r2SCAN predicts that Mg3PdSn in Pmma has a closest Mg–Pd contact distance of 2.72 angstrom and a shortest Sn–Sn distance of 3.06 angstrom.

r2SCAN gives CeRhSiH in P4/nmm an enthalpy of formation of -0.97 eV atom⁻¹.

r2SCAN gives Pd2In in Pnma a real part of the relative permittivity at 633 nm of -9.5 and an optical dielectric constant (imaginary part, 633 nm) of 14.

r2SCAN gives IrZn4Ga in C2/c a mean Bader charge on iridium atoms of -1.17 e, a mean Bader charge on zinc atoms of 0.22 e and a mean Bader charge on gallium atoms of 0.29 e.